Compound; Case; Method; Remark; Result
the reaction Ti(cyclo[CCHCHCHCH])* → Ti* + cyclo[CCHCHCHCH]* on N/Ti-terminated TiN(100); -; harmonic transition-state theory on RPBE//rev-vdW-DF2; -; "log10 of the forward rate constant in s⁻¹ at 200 °C -17.2; log10 of the forward rate constant in s⁻¹ at 300 °C -11.8; log10 of the forward rate constant in s⁻¹ at 400 °C -8.1; lg(k_rev/s⁻¹) at 300 °C, site-normalised, unit coverages 13.1"
adsorbed MoCl5 on rutile SnO2(110) after fluorination to 4.7 terminal plus 4.7 bridging F per nm²; molecularly adsorbed at 0.78 per nm²; r2SCAN+rVV10; the gap nearly closes, so it's sensitive to the cell and method; "Bader charge on the adsorbate (net, positive for electron loss) 0.50 e; adsorbate-induced shift of the vacuum level -1.44 eV; adsorbate magnetic moment, Hirshfeld spin analysis, magnitude 0.43 μB"